Compound & Space group & Method & Result \\
\hline
Au$_5$Cu$_2$Zn$_5$ & C2/m & r²SCAN & E$_f$ -0.17 eV/atom \\
P$_2$Pd$_7$Zn & I4/mmm & r²SCAN & real part ε$_1$ of the complex permittivity for 633 nm light -7.1; imaginary permittivity ε″ at 633 nm 19 \\
BrI$_7$Mn$_3$ & P3m1 & r2SCAN+U+rVV10 & minimum Mn–Br interatomic distance 2.72 angstrom; minimum Mn–I interatomic distance 2.83 angstrom \\
Ca4SbBr5 & C2/m & r2SCAN+rVV10 & occupation n_5s per Sb atom 1.7; normalized first moment of the occupied Sb 5s projected density of states about the VBM -8.27 eV; occupation n_5p per Sb atom 5.1; normalized first moment of the occupied Sb 5p projected density of states about the VBM -1.16 eV; occupation n_4p per Br atom 5.7; normalized first moment of the occupied Br 4p projected density of states about the VBM -4.24 eV \\